Computed values

DFT-PBEsol run on Si(001)-2×1 with adsorbed H on all spectator sites, band of the twist of GeH2 bonded to two Si (mixed with the wag of GeH2 bonded to two Si; one mode per cell) at the reacting site before the step Cl* + H* → HCl(g) (with both atoms from the first of two neighbouring top atoms that aren't dimerised (SiH-Cl and GeH-H); each site atom also has an outer H), 2.4 nm² cell (remark: not checked against measurements; rough, from few k-points) finished: IR intensity per cell summed over both in-plane directions = 230 km/mol
r2SCAN+rVV10 run on a-SiO2 surface at a coverage of 4.1 OH/nm², band of the antisymmetric C-H stretch of CH3 bonded to N (the 2nd highest in wavenumber of 3 such; one mode per cell) at the reacting site after the step O-H* + O-Hf(C5H5)(NMe2)2* → (O)2Hf(C5H5)(NMe2)* + HNMe2 (earlier: HfCp(NMe2)3 binds at O-H and loses NMe2 as HNMe2), 1.5 nm² cell (remark: not checked against measurements; one small patch, and a learned potential made the glass; the product may have lower forms) finished: per-cell infrared absorption intensity for light polarized normal to the surface = 5.0 km/mol
DFT-PBEsol run on (0001) surface of β-Si3N4 bearing 6.0 NH2 and 6.0 NH per square nanometer, band of the symmetric C-H stretch of CH2 bonded to C and Si (one mode per cell) at the reacting site after the step N-H* + Si(nPr)Cl3 → N-Si(nPr)Cl2* + HCl, 1.5 nm² cell (remark: not checked against measurements; the product may have lower forms; rough, from few k-points) finished: IR intensity per cell summed over both in-plane directions = 5.9 km/mol